With HISS, we obtain for NiBaPF [P4/nmm, #129] a density of states N(E) averaged over approximately E$_{F}$ ± 0.2 eV of 0.278 states/eV per atom. Calculations on SnPdCa [P4/nmm, #129] (on the lattice of CaNiSn) with r²SCAN yield a density of states N(E) averaged over approximately E$_{F}$ ± 0.2 eV of 0.579 states/eV per atom. Calculations on MnTi$_{3}$ [Immm, #71] (at 1.5 GPa) with BEEF-vdW yield a density of states N(E) averaged over approximately E$_{F}$ ± 0.2 eV of 0.962 states/eV per atom and a Fermi velocity averaged over the Fermi surface of 2.651 10⁵ m/s. Calculations on Au$_{2}$MgBa [R-3m, #166] with AM05 yield a density of states N(E) averaged over approximately E$_{F}$ ± 0.2 eV of 0.468 states/eV per atom, a Fermi velocity averaged over the Fermi surface of 6.344 10⁵ m/s, a G$_{H}$ of 26.25 GPa, a VRH Young's modulus of 66.94 GPa, a c$_{11}$ of 101.1 GPa and a c$_{12}$ of 40.84 GPa. Calculations on SnAu$_{4}$Pd [C2/m, #12] (+0.75% biaxial strain in the (010) plane) with GGA-PBEsol yield a density of states N(E) averaged over approximately E$_{F}$ ± 0.2 eV of 0.354 states/eV per atom, an E(ε) − E(0) of 0.636 meV per atom and a half-trace of the in-plane stress tensor (compression negative) of 0.718 GPa. Calculations on Zr$_{2}$Hf [P-6m2, #187] with r²SCAN yield a density of states N(E) averaged over approximately E$_{F}$ ± 0.2 eV of 0.925 states/eV per atom, a Fermi velocity averaged over the Fermi surface of 3.217 10⁵ m/s, a directionally averaged bare plasma frequency of 3.856 eV, an in-plane Drude plasma frequency of 3.941 eV, a ħω_p,c of 3.681 eV and a direction-averaged ρλ of 13.73 10⁻¹⁶ Ω m². Calculations on Al$_{2}$CuAg [R3m, #160] with AM05 yield a density of states N(E) averaged over approximately E$_{F}$ ± 0.2 eV of 0.362 states/eV per atom, a directionally averaged bare plasma frequency of 7.222 eV, an in-plane Drude plasma frequency of 7.335 eV, a ħω_p,c of 6.992 eV, a direction-averaged ρλ of 9.615 10⁻¹⁶ Ω m² and a basal-plane ρλ of 8.953 10⁻¹⁶ Ω m². With DFT-LDA, we obtain for Ti$_{2}$LaSi$_{2}$N [I4/mmm, #139] (on the lattice of LaRu2Si2N) a density of states N(E) averaged over approximately E$_{F}$ ± 0.2 eV of 1.051 states/eV per atom. With GGA-PBEsol, we obtain for CrY$_{2}$N [R-3m, #166] (-1.5% biaxial strain in the (0001) plane) a density of states N(E) averaged over approximately E$_{F}$ ± 0.2 eV of 0.800 states/eV per atom, a Fermi velocity averaged over the Fermi surface of 2.536 10⁵ m/s, an electron spin polarization in an energy window around E$_{F}$ of 7.18 %, a maximum local spin moment of 3.583 μ_B, an E(ε) − E(0) of 4.699 meV per atom and a half-trace of the in-plane stress tensor (compression negative) of -2.652 GPa. With AM05, we obtain for SnGaAg$_{2}$Sr [I4mm, #107] (on the lattice of SrAg2GaGe) a density of states N(E) averaged over approximately E$_{F}$ ± 0.2 eV of 0.395 states/eV per atom. Calculations on Nb$_{2}$VC$_{2}$ [Immm, #71] with HSE yield a density of states N(E) averaged over approximately E$_{F}$ ± 0.2 eV of 0.308 states/eV per atom. Calculations on Ir$_{2}$FeTa [I-4m2, #119] with HSE12s (remark: not the ground state) yield a density of states N(E) averaged over approximately E$_{F}$ ± 0.2 eV of 0.354 states/eV per atom, an electron spin polarization in an energy window around E$_{F}$ of -32.71 % and a maximum local spin moment of 3.703 μ_B. Calculations on FeB-type TiSi [Pnma, #62] (+2.25% shear strain between [100] and [010]) with GGA-PBEsol yield a density of states N(E) averaged over approximately E$_{F}$ ± 0.2 eV of 0.299 states/eV per atom, an E(ε) − E(0) of 3.676 meV per atom and a τ of 3.598 GPa. Calculations on Mo$_{3}$HfN$_{4}$ [I4/mmm, #139] with r2SCAN+D3(BJ) yield a density of states N(E) averaged over approximately E$_{F}$ ± 0.2 eV of 0.624 states/eV per atom. With GGA-PBEsol, we obtain for BaAuSn [P63/mmc] (+0.75% biaxial strain in the (11-20) plane) a density of states N(E) averaged over approximately E$_{F}$ ± 0.2 eV of 1.070 states/eV per atom, an E(ε) − E(0) of 0.585 meV per atom and a half-trace of the in-plane stress tensor (compression negative) of 0.402 GPa. With GGA-PBEsol, we obtain for BaAgOH [P4/nmm, #129] a density of states N(E) averaged over approximately E$_{F}$ ± 0.2 eV of 0.115 states/eV per atom. Calculations on InTeS [Cmcm, #63] (at 4.5 GPa) with WC (remark: doubtful: the result may owe much to the strain of another method's geometry) yield a density of states N(E) averaged over approximately E$_{F}$ ± 0.2 eV of 0.207 states/eV per atom. With rMS-RPBEl, we obtain for infinite-layer CuCaO$_{2}$ (+1.5% uniaxial strain along [110]) a density of states N(E) averaged over approximately E$_{F}$ ± 0.2 eV of 0.178 states/eV per atom, a Fermi velocity averaged over the Fermi surface of 6.740 10⁵ m/s, an E(ε) − E(0) of 2.054 meV per atom and a tension-positive uniaxial stress of 4.122 GPa. With HSE, we obtain for FeMn$_{2}$Ge [F-43m, #216] a density of states N(E) averaged over approximately E$_{F}$ ± 0.2 eV of 0.455 states/eV per atom, an electron spin polarization in an energy window around E$_{F}$ of -62.45 % and a maximum local spin moment of 4.189 μ_B. Calculations on PdCoZr$_{4}$ [P4/mmm, #123] with rev-vdW-DF2 yield a density of states N(E) averaged over approximately E$_{F}$ ± 0.2 eV of 0.899 states/eV per atom, an electron spin polarization in an energy window around E$_{F}$ of -4.80 % and a maximum local spin moment of 0.705 μ_B. Calculations on the hafnium aluminum tin carbide Hf4AlSnC2 [P-6m2] with GGA-PBEsol yield a density of states N(E) averaged over approximately E$_{F}$ ± 0.2 eV of 0.303 states/eV per atom, a G$_{H}$ of 104.2 GPa, a VRH Young's modulus of 252.9 GPa, a c$_{11}$ of 285.8 GPa, a c$_{12}$ of 72.80 GPa and a c$_{13}$ of 85.69 GPa. Calculations on Ni$_{3}$Sr [R-3m, #166] with HSE (remark: doubtful: the cells may be in different spin or electronic states, so their differences needn't come from the stated change) yield a density of states N(E) averaged over approximately E$_{F}$ ± 0.2 eV of 0.592 states/eV per atom. Calculations on WVNbTi [F-43m, #216] (at 3 GPa) with DFT-LDA yield a density of states N(E) averaged over approximately E$_{F}$ ± 0.2 eV of 1.533 states/eV per atom and a Fermi velocity averaged over the Fermi surface of 4.119 10⁵ m/s. With rMS-RPBEl, we obtain for Al$_{2}$Zr [P6/mmm, #191] a density of states N(E) averaged over approximately E$_{F}$ ± 0.2 eV of 0.403 states/eV per atom.